Computed values

At the MACE-MPA-0 (machine-learned potential) level, MnAu5Sb (P4/mmm) shows an atomic volume of 20 A^3/atom.